DFT results

Calculations on neutral Au on the Ca site (Au_Ca) in CaLaAuSn in F-43m, #216 (supercell size: 32 atoms) with r²SCAN yield an average displacement of first-nearest-neighbor atoms away from the defect site of 0.038 Å and a largest atomic shift in the host crystal of 0.199 Å.